MnEuSrO4 (I4mm, no. 107); r2SCANh (remark: the magnetic order is undecided); largest atomic magnetic moment 6.34 Bohr magnetons; saturation magnetization 0.39 T; energetic preference for ferromagnetism over the lowest-lying alternative ordering 0.0 meV per magnetic atom
V15Nb16SnO80 (Cm, no. 8); r2SCAN (remark: the magnetic order is undecided); largest atomic magnetic moment 0.05 Bohr magnetons; saturation magnetization 0.00 T; Fermi-level spin polarization magnitude 39 %